| compound | space group | method | largest atomic moment [μB] | magnetisation [T] |
|---|---|---|---|---|
| tetragonal WO2F | I4/mcm | PBE0 | 0.41 | 0.00 |